crystal; method; result
4-fold vacancy in ZrO2 (Δμ(O) = −2 eV); VASP (HSE06 single points, Freysoldt); "first-electron relaxation energy 1.25 eV; optical detrapping energy of the first captured electron 3.23 eV; E_bind 0.000 eV"
4-fold vacancy in HfO2 (Δμ(O) = −4.33 eV); DFT-HSE06; "first-electron relaxation energy 1.35 eV; E_bind 0.000 eV"
uncomplexed silicon point defect in Y2O3 with μ(O) at −3 eV relative to its reference; VASP (PBEsol, Makov-Payne); "first-electron relaxation energy 0.585 eV; optical detrapping energy of the first captured electron 0.975 eV; E_bind 0.000 eV"